According to r2SCAN+rVV10, scandium monogermanide (001)/LaZn (110), fit 2 has a work of separation of 1.86 J/m², a shortest nearest-neighbor distance across the interface of 2.57 angstrom and a work function difference (ScGe minus LaZn) of 0.556 eV.